First-principles data

Within PBEsol, a neutral Ag antisite on the Pd site (Ag_Pd) in PdAgO3 (Cmmm) (30-atom cell) (remark: doubtful: the average over energy may be far from the value at the Fermi level itself, and can even change the other way) is found to have an average DOS within approximately ±0.4 eV of the Fermi level of 0.432 states/eV per atom. Within PBEsol, ordered Ag3In0.5Al0.5 (R-3) is found to have an average DOS within approximately ±0.4 eV of the Fermi level of 0.264 states/eV per atom. A Cu-for-Co substitution (Cu_Co) (site 5 of 6) in Co6PdNi (P3m1) (16.7% Cu) was studied in optB88-vdW, where its average DOS within approximately ±0.4 eV of the Fermi level equals 1.013 states/eV per atom, its degree of spin polarisation around EF equals -60.58 %, its net spin magnetisation per cell equals 9.003 Bohr magnetons and its largest local magnetic moment (spin contribution) equals 1.745 Bohr magnetons. A Ge-for-Si substitution (Ge_Si) (site 2 of 3) in beta′-Mg9Si5 (1 in 10) was studied in PBEsol+D3, where its average DOS within approximately ±0.4 eV of the Fermi level equals 0.129 states/eV per atom. Within optPBE-vdW, a Ta-for-Hf substitution (Ta_Hf) (site 1 of 2) in Hf3FePt12 (P4/mmm) (1 in 6) is found to have an average DOS within approximately ±0.4 eV of the Fermi level of 0.510 states/eV per atom, a degree of spin polarisation around EF of -38.27 %, a net spin magnetisation per cell of 9.456 Bohr magnetons and a largest local magnetic moment (spin contribution) of 3.358 Bohr magnetons. An In-for-Al substitution (In_Al) in AuAl (P-6m2) (5.56% In) was studied in r2SCAN, where its average DOS within approximately ±0.4 eV of the Fermi level equals 0.284 states/eV per atom. Within LDA, A15 Ta3Sn is found to have an average DOS within approximately ±0.4 eV of the Fermi level of 1.041 states/eV per atom. Within r2SCAN, a Cd-for-In substitution (Cd_In) in AuCu4In (F-43m) (1 in 4) is found to have an average DOS within approximately ±0.4 eV of the Fermi level of 0.322 states/eV per atom. Within r2SCAN, an In-for-Si substitution (In_Si) in A15 Mo3Si (Pm-3n) (1 in 8) is found to have an average DOS within approximately ±0.4 eV of the Fermi level of 0.470 states/eV per atom. Within PBEsol, a neutral H interstitial in Ba2YbBiO6 (R-3) (30-atom cell) is found to have an average DOS within approximately ±0.4 eV of the Fermi level of 1.654 states/eV per atom. C substituting for N (site 2 of 2) in Hf4InN3 (P63/mmc) (1 in 18) was studied in PBEsol, where its average DOS within approximately ±0.4 eV of the Fermi level equals 0.238 states/eV per atom. Within PBEsol, a W-for-Sc substitution (W_Sc) in ScNbC2 (P6_3/mmc) (1 in 8) is found to have an average DOS within approximately ±0.4 eV of the Fermi level of 0.353 states/eV per atom. Within vdW-DF2, EuRu2P2 (I4/mmm) is found to have an average DOS within approximately ±0.4 eV of the Fermi level of 1.109 states/eV per atom, a degree of spin polarisation around EF of 69.33 % and a largest local magnetic moment (spin contribution) of 6.473 Bohr magnetons. Within LDA, the neutral Sr vacancy (V_Sr) in Sr6IrPt (P-31c) (32-atom cell) is found to have an average DOS within approximately ±0.4 eV of the Fermi level of 0.538 states/eV per atom. Hf2NbSnS8 (P2/m) was studied in TM, where its average DOS within approximately ±0.4 eV of the Fermi level equals 0.275 states/eV per atom. Ti3TaC2 (R-3m) was studied in HSE06, where its average DOS within approximately ±0.4 eV of the Fermi level equals 0.522 states/eV per atom. Within r2SCAN, Ba2Cu4GeSb3 (P-4m2) is found to have an average DOS within approximately ±0.4 eV of the Fermi level of 0.338 states/eV per atom. A Sc-for-Ta substitution (Sc_Ta) (site 1 of 2) in TiTaC (R3m) (1 in 8) was studied in r2SCAN+SOC, where its average DOS within approximately ±0.4 eV of the Fermi level equals 0.576 states/eV per atom. In substituting for Al in LaAg3Al2 (P6/mmm) (1 in 12) was studied in r2SCAN, where its average DOS within approximately ±0.4 eV of the Fermi level equals 0.536 states/eV per atom. Sr4MgIn3 (R-3m) was studied in PBEsol, where its average DOS within approximately ±0.4 eV of the Fermi level equals 0.627 states/eV per atom. The neutral Ti vacancy (Vac_Ti) in TiV2Ir (P4_2/mmc) (32-atom cell) was studied in PBEsol, where its average DOS within approximately ±0.4 eV of the Fermi level equals 0.879 states/eV per atom. Within HSE06, Ti2As (P31m) is found to have an average DOS within approximately ±0.4 eV of the Fermi level of 0.747 states/eV per atom. A neutral Fe antisite on the Cu site (Fe_Cu) in Ba3Cu2Fe2O5Se2 (I4/mmm) (28-atom cell) was studied in r2SCAN (remark: not the ground state), where its average DOS within approximately ±0.4 eV of the Fermi level equals 0.253 states/eV per atom, its degree of spin polarisation around EF equals -81.91 %, its net spin magnetisation per cell equals 22.81 Bohr magnetons and its largest local magnetic moment (spin contribution) equals 3.791 Bohr magnetons. Within r2SCAN+rVV10, a substitutional Pd impurity (Pd_Fe) in bcc Fe (Im-3m) (1 in 32) is found to have an average DOS within approximately ±0.4 eV of the Fermi level of 0.685 states/eV per atom, a degree of spin polarisation around EF of -59.97 %, a net spin magnetisation per cell of 83.21 Bohr magnetons and a largest local magnetic moment (spin contribution) of 2.874 Bohr magnetons. Within HSE06, a neutral Zr antisite on the Zn site (Zr_Zn) in Zr5Zn2Sn (Fmmm) (32-atom cell) is found to have an average DOS within approximately ±0.4 eV of the Fermi level of 0.863 states/eV per atom. Within optPBE-vdW, a neutral S vacancy (site 2 of 2) in Y8As3PS4 (R-3m) (32-atom cell) is found to have an average DOS within approximately ±0.4 eV of the Fermi level of 0.353 states/eV per atom. A Ga-for-As substitution (Ga_As) (next to 6 Nb) in TaNbCAs (P-6m2) (1 in 8) was studied in AM05, where its average DOS within approximately ±0.4 eV of the Fermi level equals 0.326 states/eV per atom. UNi4Al (F-43m) was studied in r2SCAN+SOC, where its average DOS within approximately ±0.4 eV of the Fermi level equals 1.253 states/eV per atom. Within PBEsol, a vanadium-for-Ti substitution (site 2 of 3) in Ti5In6 (C2/m) (1 in 15) is found to have an average DOS within approximately ±0.4 eV of the Fermi level of 0.879 states/eV per atom and a degree of spin polarisation around EF of 5.87 %. A neutral Nb antisite on the Cu site (Nb_Cu) in Nb2MoCu (P4/mmm) (32-atom cell) was studied in HSE06, where its average DOS within approximately ±0.4 eV of the Fermi level equals 0.613 states/eV per atom. Within r2SCAN, VMn2Zn (P4/mmm) (remark: doubtful) is found to have an average DOS within approximately ±0.4 eV of the Fermi level of 0.453 states/eV per atom, a degree of spin polarisation around EF of -1.19 % and a largest local magnetic moment (spin contribution) of 3.491 Bohr magnetons. Within r2SCAN, the neutral Mo vacancy (V_Mo) (site 3 of 3) in Mo3Co2PtAl2 (Pm) (32-atom cell) (remark: doubtful: the cells may be in different spin or electronic states, so their differences needn't come from the stated change) is found to have an average DOS within approximately ±0.4 eV of the Fermi level of 0.689 states/eV per atom and a net spin magnetisation per cell of 15.23 Bohr magnetons.